Calculated properties

With rev-vdW-DF2//r2SCAN+rVV10, we obtain for the reaction 1/2 S2(g) → S(surface) on initially bare Nb(110), after adsorbing 4.3 S per nm² (0.92 nm² cell) (remark: r2SCAN+rVV10 missed its lab check) a mean energy change of the reaction on going from zero to this coverage of -4.14 eV and a mean energy change of the reaction on going from 3.3 nm⁻² to this coverage of -4.10 eV.
With r2SCAN+rVV10, we obtain for the reaction O-GeMe3* + H → O-GeMe2* + CH4 (ligand's removal by a hydrogen atom; following O-H* + GeMe4 → O-GeMe3* + CH4; the grafted Ge is bonded to one O of the surface) on α-cristobalite SiO2(101) with 4.9 single silanols per nm² (1.63 nm² cell) (remark: charges from the smooth valence density) a Bader charge Q_B (reacting Ge, TS) of 1.55 e, a Bader charge Q_B (reacting C, TS) of -0.35 e and a Bader charge Q_B (reacting H, TS) of -0.10 e.
Calculations on a surface Ti atom (bonded to 5 N, and to F of the adsorbate; 0.2 Å above the adsorbate-free surface's top heavy atom; one of 3 alike) beside reacted SF4 (split into FS (on Ti) and 3 × F (on Ti)) on pristine TiN (100) facet (coverage 0.86 × 10¹⁴ cm⁻²) with RPBE ΔSCF on r2SCAN+rVV10 geometries (remark: its lab check passed, but had no case like this; other products may be lower) yield a Ti 2p3/2 CLS relative to the substrate component of 0.89 eV.
Calculations on an In atom (bonded to 6 O; 2.80 Å from the defect) at an O vacancy holding two H (charge 0; as two H on metals; the missing O was bonded to 3 In and 1 Zn; nearest metals In at 2.0 Å, Zn at 2.3 Å, In at 2.5 Å, In at 2.5 Å and Zn at 2.6 Å) in In-Ga-Zn oxide (amorphous, 2:1:3 metal atomic ratio) with HSE06 on r2SCAN geometries (remark: such values missed their lab check, which had only other elements; a learned potential made the glass) yield a ¹¹⁵In NMR quadrupolar coupling parameter C_Q of -222 MHz.
Calculations on an N atom (in C2H6N; bonded to 2 C, and to Si of the surface) of reacted HfCp(NMe2)3 (split into C9H17FHfN2 (with F from the slab, with no bond to the surface) and C2H6N (on Si)) on Si(100)-(2×1), with one F on each dimer atom (coverage 0.85 per nm²) with r2SCAN on r2SCAN+rVV10 geometries (remark: other products may be lower) yield a Bader atomic charge q(N) in the electronic ground state of -1.59 e, a Bader charge on N in the core-hole state, including the charge of the hole of -1.35 e and an adsorbate Bader electron gain in the core-hole state (overstates charge transfer) of 0.22.
With hybrid DFT (HSE06), we obtain for the Ta_Sn–Zn_Sn center in rutile SnO₂ [P4₂/mnm, tetragonal] (most stable configuration of each charge state) (remark: the supercell may bias an open shell's anisotropy; not checked against measurements) a shift of the defect formation energy on -1.5% hydrostatic volume change, q = +1, Fermi level pinned at the valence band maximum of 16 meV, a shift of the defect formation energy on +1.5% hydrostatic volume change, q = +1, Fermi level pinned at the valence band maximum of -26 meV, a ΔE_form (-2% biaxial strain, (001) plane, q = +1, E_F at VBM) of 28 meV, a ΔE_form (+2% biaxial strain, (001) plane, q = +1, E_F at VBM) of -74 meV, a formation enthalpy change of the defect in charge state +1 with uniaxial loading along [100] to -1% strain, preferred orientation, Fermi energy at the valence-band edge of -4 meV and a formation enthalpy change of the defect in charge state +1 with uniaxial loading along [100] to +1% strain, preferred orientation, Fermi energy at the valence-band edge of -14 meV.
Calculations on C on Hf's site in 1T-HfS2 [P-3m1] with r2SCAN+rVV10 yield a QTAIM charge of the C atom with the defect in the +2 charge state of -0.51 e, a QTAIM charge of the C atom with the defect in the 0 charge state of -0.42 e and a QTAIM charge of the C atom with the defect in the -2 charge state of -0.63 e.
With harmonic transition-state theory on rev-vdW-DF2, we obtain for Mo(C₆H₆)(CO)₃* → Mo(C₆H₆)(CO)₂* + CO* on Mo(110) precovered with 11.4 H atoms/nm² (slab area 1.75 × 10⁻¹⁴ cm² per cell) (remark: this method missed its lab check on clean surfaces' barriers; the barrier may be too high, as the path starts above the reactants' lowest state; only an estimate, as no saddle converged; may be too fast, as any rise to the separated fragments isn't counted) a log10 k_f(200 °C) in s⁻¹ of 4.1, a log10 k_f(300 °C) in s⁻¹ of 5.7, a log10 k_f(400 °C) in s⁻¹ of 6.8 and a log10 γ (reaction probability per gas-phase collision with the surface, no blocking by the layer, 300 °C) of 0.0.
Calculations on interstitial oxygen near the interface between amorphous HfO₂ and the underlying amorphous InGaZnO₄ (0.8 Å deep in amorphous HfO₂ measured from interface 2, 0 state with 1 Hf, 1 In and 1 O neighbours, -2 state with 3 Hf and 1 In neighbours) with DFT (r2SCAN) (remark: one site in one model; shallow levels aren't counted) yield a stable charge state at the a-InGaZnO₄ VBM of 0.00 e and a stable charge state with the Fermi level at the conduction band minimum of a-InGaZnO₄ of -2 e.
With r2SCAN molecular dynamics, we obtain for one impact of a neutral 15 eV Ar atom on rearranged form of amorphous Si3N4 with F and NH (incident along the normal, aimed at a point 0.1 Å from the middle of the widest gap between the top atoms, on a line that passes 0.24 Å from H 1.7 Å below the top and 0.37 Å from N 2.5 Å below the top, slab at 0 K, at the moment of the greatest force on the projectile) (remark: one trajectory, not a mean; a learned potential made the glass) a net force on the projectile of 13.0 eV/Å, a projectile–nearest N distance of 1.96 Å and a depth z of the projectile (z = 0 at the topmost host atom, z > 0 below) of 0.96 Å.
Calculations on the O atom (of those within 4 Å) whose 1s level changes most at an O vacancy holding one H (charge +1) in amorphous gallium zinc oxide with an atomic Ga:Zn ratio of 1:2 with HSE06 on r2SCAN geometries (remark: such values missed their lab check; a learned potential made the glass; some sites include a lasting rearrangement of the glass) yield a ¹⁷O C_Q magnitude (mean of 21 sites) of 3.40 MHz, a lower end of the range of ¹⁷O C_Q magnitudes across 21 sites of 1.67 MHz, an upper end of the range of ¹⁷O C_Q magnitudes across 21 sites of 6.16 MHz, a spread (1 s.d.) in the absolute value of the nuclear quadrupole coupling constant C_Q of ¹⁷O among 21 sites of 1.40 MHz, a ¹⁷O NMR quadrupolar coupling magnitude abs(C_Q), averaged over the 5 sites with 1 O–Ga and 2 O–Zn bonds each of 4.92 MHz and a ¹⁷O NMR quadrupolar coupling magnitude abs(C_Q), averaged over the 10 sites with 1 O–Ga and 3 O–Zn bonds each of 2.51 MHz.
Calculations on the reaction Mg-O + NH3 → Mg-NH2 + H-O of one molecule with one Mg-O bond in amorphous CaMgSi2O6 (at one 1.97 Å bond picked for a low product, with the attacked Mg bonded to 4 O, and the leaving O to 1 Si and 2 Mg at angles of 112° and 125° to the bond) with PBE0-D3(BJ) on r2SCAN+rVV10 geometries (remark: the same calculation in r2SCAN+rVV10 missed its lab check on reaction energies; a learned potential made the glass; other bonds change too; the search is unsure in glasses with a metal; the attacked bond doesn't fully break) yield an energy change on reaction, starting from the free gas and the gas-free glass (negative when favoured) of 0.17 eV.